Calculated properties

(1 1 0) CuMoO4 surface in Cmcm, #63, slab thickness = 4.8 Å; r²SCAN; electron affinity (EA) 6.7 eV
(1 0 0) In4GaP4As surface in I-4m2, #119, slab thickness = 6.2 Å; r²SCAN; electron affinity (EA) 4.7 eV
K2CuIrH6 in P-3m1, (11-20) surface, 5.6 Å film; r2SCAN+D3(BJ); electron affinity (EA) 1.2 eV
(0 1 0) Cs2BeO2 surface in C2/m, #12, slab thickness = 8.8 Å; GGA-PBEsol; electron affinity (EA) 1.2 eV
Cu2SnS3, (010) film, about 11 Å thick (on the ordered crystal's own axes); HSE (remark: doubtful); electron affinity (EA) 4.5 eV
HfSnPtSe6, Hf_Sn (q = 0) in a sheet, simulation box of 36 atoms; HSEsol; electron affinity (EA) 4.7 eV
(11-20) In3GaPAs3 surface in P3m1, #156, slab thickness = 6.3 Å; r²SCAN; electron affinity (EA) 4.2 eV
(1 1 0) CsRbBr2F2 surface in I4mm, #107, slab thickness = 11.8 Å; HISS; electron affinity (EA) 2.5 eV
monoclinic HfO2 in P21/c, (110) surface, 3.6 Å film; r²SCAN; electron affinity (EA) 2.3 eV [observed: HfO2 (phase not stated): electron affinity 2.5 eV]
(11-20) B2PSb surface in R3m, #160, slab thickness = 6.9 Å; HLE16; electron affinity (EA) 5.4 eV
InGaSTe in P-3m1, #164, nanosheet, 1-layer-thick film; HSE06+D3 (remark: doubtful); electron affinity (EA) 4.6 eV
(10-11) Hf2CN4 surface in P-3m1, #164, slab thickness = 11.3 Å; vdW-DF-C09; electron affinity (EA) 2.9 eV
Li2TiO3 in C2/c, (010) surface, 4.3 Å film; GGA-PBEsol; electron affinity (EA) 3.8 eV
CdAt2 in P-3m1, #164, nanosheet, 3-layer stack; r2SCAN+D3(BJ); electron affinity (EA) 4.0 eV
Al2SbBi in I-42d, (110) surface, 17.7 Å film; DFT-LDA; electron affinity (EA) 4.2 eV
K2HgGeSe4 in I-42m, (100) surface, 7.9 Å film; vdW-DF3-opt1; electron affinity (EA) 3.7 eV
LiTlCl4 in C2/m, sheet, 2 layers; DFT-LDA; electron affinity (EA) 5.8 eV
TlOCl in Pmmn, sheet, 1 layer; rVV10; electron affinity (EA) 6.8 eV
CeH2P2O6, sheet; GGA-PBEsol; electron affinity (EA) 5.2 eV
hexagonal TbH3O3 in P63/m, (0001) surface, 8.8 Å film; r²SCAN; electron affinity (EA) 1.9 eV
PbCdBr2I2 in C2/m, sheet, 1 layer; PBEsol+D3(BJ); electron affinity (EA) 3.5 eV
(1 0 0) CdZnSSe surface in Pmn21, #31, slab thickness = 14.2 Å; GGA-PBEsol; electron affinity (EA) 4.2 eV
(0 0 1) Li4SeO5 surface in C2/c, #15, slab thickness = 11.6 Å; GGA-PBEsol; electron affinity (EA) 2.8 eV
PbTe2 in Pnnm, (001) surface, 4.7 Å film; r²SCAN; electron affinity (EA) 3.6 eV